DFT results

Within r2SCAN on HSE06 geometries, the complex formed by an oxygen vacancy and lithium substituting for zinc in InGaZnO4 (P2/m) (Ga and Zn ordered in rows, charge 0, spin 1/2, on the O site with 3 In and 1 Zn at a mean 2.12 Å, about Cs symmetry, nucleus: Ga with 5 O at 1.86 to 2.14 Å, 3.61 Å from the atom with the most spin, mean of 2 alike) (remark: this charge is never the stable one; the isotropic part lacks core polarization; in a test radical the isotropic part was over 25% off the all-electron value) is found to have a gallium-69 contact hyperfine constant of 69.9 MHz and an axial hyperfine coupling constant b of ⁶⁹Ga (with A∥ = a + 2b) of 1.49 MHz.
W on Ga's site in β-Ga2O3 (C2/m) (charge +2, spin 1/2, on the Ga site with 6 O at a mean 2.00 Å, about Cs symmetry, nucleus: Ga with 6 O at 1.90 to 2.12 Å, 3.14 Å from the atom with the most spin, mean of 2 alike) was studied in PBEsol on HSE06 geometries (remark: the isotropic part lacks core polarization), where its gallium-69 contact hyperfine constant equals 332 MHz and its axial hyperfine coupling constant b of ⁶⁹Ga (with A∥ = a + 2b) equals 4.37 MHz.
Within r2SCAN on HSE06 geometries, boron substituting for gallium in GaN (charge +1, spin 1/2, about C3v symmetry, nucleus: Ga with 4 N at 1.93 to 1.94 Å, 1.93 Å from the atom with the most spin, mean of 3 alike) (remark: the isotropic part lacks core polarization; in a test radical the isotropic part was over 25% off the all-electron value) is found to have a gallium-69 contact hyperfine constant of -100 MHz and an axial hyperfine coupling constant b of ⁶⁹Ga (with A∥ = a + 2b) of -0.45 MHz.
Interstitial C in zinc-blende GaAs (F-43m) (charge +1, spin 1/2, about C2v symmetry, nucleus: Ga with 4 As at 2.43 to 2.46 Å, 3.47 Å from the atom with the most spin, mean of 4 alike) was studied in DD-PBE0 on HSE06 geometries (remark: the isotropic part lacks core polarization), where its gallium-69 contact hyperfine constant equals 117 MHz and its axial hyperfine coupling constant b of ⁶⁹Ga (with A∥ = a + 2b) equals 9.00 MHz.
Within DD-PBE0 on HSE06 geometries, the complex formed by a phosphorus vacancy and a gallium vacancy in GaP (charge +1, spin 1/2, about Cs symmetry, nucleus: Ga with 4 P at 2.34 to 2.41 Å, 5.77 Å from the atom with the most spin, mean of 2 alike) (remark: the isotropic part lacks core polarization) is found to have a gallium-69 contact hyperfine constant of 40.1 MHz and an axial hyperfine coupling constant b of ⁶⁹Ga (with A∥ = a + 2b) of 5.49 MHz.